Ta3Mn (P4/mmm, no. 123) by r2SCAN → magnetic moment 0.00 μB/atom
Cu3ZnGa2 (R3m, no. 160) by r2SCAN → magnetic moment 0.00 μB/atom